Calculated properties

[r²SCAN] SrNi2Si in #194: colour CIELAB (L*) = 74, colour CIELAB (a*) = -2, colour CIELAB (b*) = 0.00, colour CIELAB (C*) = 2